DFT results

Se4TiZr (P2/m), neutral antisite zirconium on the titanium sublattice (Zr_{Ti}), supercell of 24 atoms by PBE+D3(BJ) → average DOS within approximately ±0.4 eV of the Fermi level 0.240 states/eV per atom
NbSSe3W (P3m1), phosphorus substituting for sulfur (P_{S}), sublattice concentration 1/4 by DFT (PBE) → average DOS within approximately ±0.4 eV of the Fermi level 0.469 states/eV per atom